A top La atom (originally bonded to 6 O) carrying 3 Cl and 1 PEt3 (the surface has 3 H on its O atoms) on clean hexagonal La2O3(0001) surface (1.20 nm² slab cell) was studied in r²SCAN+rVV10 (remark: a state may be metastable), where its net Bader charge on the La atom equals 2.10 e, its total ligand charge from Bader analysis equals -2.31 e, its outward atomic displacement of La equals 0.75 angstrom, its shortest bond distance from the La atom to the surface equals 2.28 angstrom and its CN of La to the surface (remaining bonds, excluding ligands) equals 3.